Simulation summary

Q: What does RPBE give for interfacial Mg in the Cu(111)/Si3N4(0001) coincidence interface (beta polymorph of Si3N4) (one impurity atom per 0.50 nm², near-coincidence match of 9:1 surface cells, in-plane rotation 0°, misfit accommodated by straining Si3N4 -0.3% and -0.3%) (remark: not checked against measurements; an idealized interface, with no sites tried inside the Si3N4)?
A: The solute segregation energy to the lowest-energy site from a substitutional site in bulk Cu (negative if bound) is -0.78 eV.

Task: estimate the r2SCAN meta-GGA result for S at the Σ11 (113)[1-10] symmetric tilt grain boundary in fcc Cu (substituting for Cu 1.2 Å from the boundary plane, one solute atom per 0.85 nm²) (remark: this method missed its lab check).
Answer: solute binding energy relative to a substitutional site in bulk Cu, negative if bound -0.38 eV